First-principles data

Q: What does DFT (PBE) give for rhombohedral MgZnO$_2$ (R3m) (at 4 gigapascals)?
A: The m$_h$* (harmonic average over directions) is 0.767 m₀.

Q: What does DFT-LDA give for tetragonal SnZnO$_2$ (P4mm) (remark: doubtful)?
A: The m$_h$* (harmonic average over directions) is 1.042 m₀.